Computed values

CrVO(PO₄) in Imma was studied in r2SCAN+rVV10, where its calculated energy gap equals 0.08 eV.

Within DFT (PBEsol), Ag₄NiO₂F in C2/m is found to have a V/N of 12.7 A^3/atom.